HSE06 ΔSCF predicts that a Si atom (bonded to 2 O at 1.62 to 1.79 Å and 2 C at 1.82 to 1.83 Å; 1.7 Å from the defect's centre; 0.8 Å into the 4H-SiC from the interface) at a C vacancy (charge +2; 0.8 Å into the 4H-SiC from the interface) in a stack of SiO2 on 4H-SiC(11-20) (remark: atoms' shifts narrowly missed their lab check; one small model of the interface; atoms move off their sites; the frozen core made Si's shifts 12% too large in test molecules) has a core-level Si 2p binding-energy shift (relative to the mean line inside the 4H-SiC without the defect) of 2.67 eV.
r2SCAN ΔSCF on HSE06 geometries predicts that a Si atom (bonded to 3 O at 1.62 to 1.64 Å and 1 Si at 2.43 Å; 1.4 Å from the defect's centre; 3.6 Å into the amorphous SiO2 from the interface) at an O vacancy (charge 0; 3.4 Å into the amorphous SiO2 from the interface) in a stack of Si(110)–SiO₂ interface (remark: atoms' shifts narrowly missed their lab check; one small model of the interface; the frozen core made Si's shifts 12% too large in test molecules) has a core-level Si 2p binding-energy shift (relative to the same atom without the defect) of -0.66 eV.